Q: What does optB88-vdW//rev-vdW-DF2 give for the reaction Al(CH3CH(CH2)CH3)3(g) + Ru(dmbd)(CO)3(g) → RuAl(s) + dmbd(g) + 3 CH3C(CH2)CH3(g) + 3 CO(g) + 3/2 H2(g) (dmbd: 2,3-dimethylbutadiene) (remark: this method missed its lab check, putting depositions too far uphill)?
A: The electronic reaction energy is 3.70 eV, the reaction free energy with each gas at 1 bar (200 °C) is -1.47 eV, the reaction free energy with each gas at 1 bar (300 °C) is -2.42 eV and the reaction free energy with each gas at 1 bar (400 °C) is -3.36 eV.

Q: What does r2SCAN+rVV10//rev-vdW-DF2 give for Ti(C6H6)2(g) + 2 SiH3Cl(g) → TiSi2(s) + 2 C6H6(g) + 2 H2(g) + 2 HCl(g) (remark: this method missed its lab check, putting depositions too far uphill)?
A: The electronic reaction energy is -0.23 eV, the reaction free energy with each gas at 1 bar (200 °C) is -1.93 eV, the reaction free energy with each gas at 1 bar (300 °C) is -2.26 eV and the reaction free energy with each gas at 1 bar (400 °C) is -2.60 eV.